Calculated properties

CH3CH(CH3)OH* → CH3CH(CH2)OH* + H* on Rh(111) already carrying 3.0 × 10¹⁴ PF3/cm², cell cross-section 1.01 nm^2 / RPBE//rev-vdW-DF2 (remark: any barrier to entering the layer is left out) / energy of the transition state relative to the gas-phase reactant: 1.25 eV
gas-phase reaction Hf(CH3)2Cp2 + Si(OH)(CH3)(OSiH3)2 → Hf(OSi(CH3)(OSiH3)2)(CH3)Cp2 + CH4, second reactant: a molecular model of a silanol beside a methyl; surface modeled: a low-k organosilicate / ωB97M-V//ωB97X-D3(BJ) (remark: not checked against measurements) / reaction enthalpy at 298 K: -206.7 kJ/mol / Gibbs energy of reaction at 100 °C and 1 bar: -177.3 kJ/mol / Gibbs energy of reaction at 200 °C and 1 bar: -168.5 kJ/mol / Gibbs energy of reaction at 300 °C and 1 bar: -159.3 kJ/mol / Gibbs energy of reaction at 400 °C and 1 bar: -149.9 kJ/mol
TiSi2(001)/O/TiSi2(001) sandwich structure (C54 TiSi2, 6.8 O atoms per nm²), stack reads bottom to top, no relative rotation of close-packed rows, lattice constants a < b < c / PBEsol + Landauer transport (remark: the same calculation in r2SCAN missed its lab check on sharp joins of pure metals; an idealized interface; a lower structure may exist) / specific resistance: 3.61 fΩ m² / mean electron reflection probability: 66.0 % / Landauer conductance per area: 0.1829 ×10¹⁵ S/m²
anatase TiO2 with 1 Lu for Ti and 1 Ta for Ti in 8 formula units, lowest arrangement found, stress-free, space group P2, the ideal anatase cell's axes a ≤ b / GGA-PBEsol (remark: not checked against measurements; functionals disagree on whether it's polar; the cell is polar, so this may be a frozen ferroelectric's response; includes local shifts around the defects) / ionic polarization from formal charges: 3.6 μC/cm²
the aqueous oxidation of the Si-Ge bond of SiH-Ge at a corner of a ten-atom cage cut from silicon and capped with H, as on a (111) face, with Si elsewhere (a cluster model of SiGe) by HO2⁻, 3 further explicit waters, etchant at 1 mol/L, multistep oxidation / ωB97M-V/SMD//B3LYP-D4 (remark: this method missed its lab check; ωB97M-V's barriers for Ge and SiGe are far above those from measured etch rates) / Gibbs energy barrier at 25 °C (largest rise from the reactants or any minimum reached first): 61.0 kJ/mol / log10 of the Eyring rate per bond in s⁻¹ (25 °C, 1 mol/L of etchant): 2.1 / log10 of the second-order Eyring rate constant per bond in L mol⁻¹ s⁻¹ (25 °C, dilute limit): 2.1
zinc-blende GeSi, Pb_Ge defect, ordered structure, neutral charge state / HSE06 (partly with r²SCAN force constants) + T-matrix (remark: not checked against measurements; the real, disordered material conducts heat much less well) / resonant phonon-scattering frequency: 1.9 THz
OH-terminated m-HfO2(-111) (terminal OH: 2.3 nm⁻², bridging OH: 2.3 nm⁻²), O atom (in C5MoO5; bonded to C; O-C 1.15 Å) of the adsorbed product of the step Mo(CO)6 → Mo(CO)5* + CO, θ = 0.76 nm⁻² / PBEsol ΔSCF on r²SCAN+rVV10 geometries (remark: its lab check passed, but had no case like this; the product may have lower forms) / core-level O 1s binding energy (from the vacuum level of the adsorbate-free surface, calibrated to one measured line): 537.78 eV / core-level O 1s binding-energy shift (relative to the substrate's own line): 2.44 eV
(10-10) surface of GaN with one OH bonded to each outermost gallium atom and one H to each outermost nitrogen atom, etch step *Ga + *OH + HF(g) + H2O(g) → *Ga-F + H2O(g) + H2O(g) (HF turning OH into H2O, with H2O as the proton's relay), supercell cross-section 0.99 nm² / r²SCAN+rVV10 (remark: charges from the smooth valence density) / Bader charge of the reacting F atom at the transition state: -0.81 e
4H-silicon carbide [P63mc, #186], C_i–C_i pair, 4H polytype, charge +1, spin 1/2, about Cs symmetry, nucleus: Si with 4 C at 1.81 to 1.86 Å, 2.68 Å from the atom with the most spin / PBEsol on HSE06 geometries / net spin on the atom (in its Voronoi cell): 0.073 electrons
bare GaN(10-10) slab with one In replacing the nearest like top-layer atom that is not bonded to the active site, reaction Ga(CH3)3(g) → Ga(CH3)2* + CH3* (dissociative adsorption; Ga(CH3)2 goes to the N atom and CH3 to the Ga atom) at two bonded surface atoms (bare Ga and bare N), periodic surface cell, 1.32 nm² / HSE06-D3(BJ)//r²SCAN+rVV10 (remark: not checked against measurements) / adsorption energy before reaction (negative if bound): -1.85 eV / reaction energy (from the separated reactants to the product): -2.67 eV
Al(CH3)3 on Al/Ni-terminated NiAl(110) / rev-vdW-DF2 / zero-point energy change on adsorption: 0.03 eV / net Bader charge on the adsorbate: -0.20 e / work function change on adsorption (one adsorbate per 0.94 nm²): -0.14 eV / highest harmonic wavenumber of the adsorbate: 3011 cm-1
Ru at the Rh(111)/α-quartz SiO2(0001) coincidence interface with O-terminated SiO2, interfacial solute density of one atom per 0.81 nm², 13:4 surface cells in coincidence at 13.9°, SiO2 side strained by -1.5% and -1.5% / RPBE (remark: not checked against measurements; an idealized interface, with no sites tried inside the SiO2) / segregation energy from a substitutional site in bulk Rh (negative if bound) (most stable site): -0.27 eV